DFT results

formula & case & functional & remark & result \\
\hline
3-layer stack of WSi2N4 in AbBcBbA BaAcAaB AbBcBbA stacking & site order: bottom to top, uppercase = anion & rev-vdW-DF2 & not checked against measurements & lattice constant (fixed at the lone layer's) 2.909 Å; interlayer binding energy (per interface) 26.15 meV/Å²; electrostatic potential step (vacuum above minus below) 0.0 mV; out-of-plane 2D polarization (positive upward) 0.000 pC/m \\
polar orthorhombic (Pca21) HfO2 with La on 3.12% of the cation sites, Sc on 3.12% of the cation sites and compensating vacancies on 1.56% of the O sites & stress-free, one quasi-random Hf30LaScO63 cell & LDA & not checked against measurements & Hill bulk modulus 224 GPa; Hill shear modulus 112 GPa \\
Co adatom on a free-standing GaSe monolayer containing a single top-layer Se vacancy & at the top of the penetration barrier & r2SCAN+rVV10 & - & deformation energy of the sheet 0.70 eV \\
F on O's site in amorphous In-Ga-Zn oxide (In:Ga:Zn = 4:1:1) & charge -1, as a fluoride ion, with two electrons trapped near it, with F bonded to In at 2.19 Å, In at 2.26 Å, In at 2.28 Å & r²SCAN & a learned potential made the glass; in a larger cell the conduction band may take its electrons & highest harmonic wavenumber of the defect's atoms, with the host held 384 cm-1; Bader charge of that F -0.81 e \\
the aqueous oxidation of the Si-C bond of Si(OH)3-CH2SiH3 (a cluster model of SiC or SiCO) by H2O2 with F⁻ & 3 further explicit waters, etchant at 1 mol/L, its parts already together, multistep oxidation & ωB97M-V/SMD//B3LYP-D4 & this method missed its lab check & Gibbs energy of the reactant complex relative to the separated reactants (25 °C) 4.2 kJ/mol; Gibbs energy of the intermediate relative to the separated reactants (adduct, 25 °C) 65.5 kJ/mol; Gibbs energy of the second transition state relative to the separated reactants (C-O forms, Si-C breaks, O-O breaks and H transfer, 25 °C) 156.6 kJ/mol; Gibbs energy of the product complex relative to the separated reactants (25 °C) -305.4 kJ/mol \\
gaseous GeMe4 & name: tetramethylgermane & PBE0-D3(BJ)//ωB97X-D3(BJ) & not checked against measurements & vertical ionization energy 9.83 eV; adiabatic ionization energy 8.87 eV \\
gas-phase dissociative ionization e⁻ + SiCl2(NHMe2) → SiCl2 + HNMe2⁺ + 2 e⁻ & - & ωB97M-V//ωB97X-D3(BJ) & not checked against measurements & thermochemical threshold energy at 0 K 9.36 eV \\
the reaction NHN* → NH* + N* on Ru(10-15) & - & optB88-vdW//rev-vdW-DF2 & the same calculation in rev-vdW-DF2 missed its lab check & activation barrier from the adsorbed reactant 0.29 eV \\